zinc-blende gallium monoarsenide, pair made of boron replacing gallium and copper replacing gallium (BGa–CuGa), charge 0, atom: B with 4 As at 2.13 to 2.18 Å, part of the defect / r2SCAN ΔSCF (remark: such values missed their lab check, which had only other elements; the ground state's spin is unsure; one k-point can split like atoms by about 0.3 eV) / initial-state B 1s binding-energy shift with respect to the B_Ga defect with charge 0 -0.21 eV